Calculated properties

[PBEsol] SrV₃O₇ (space group Pmmn): largest spin moment on one atom = 0.736 μB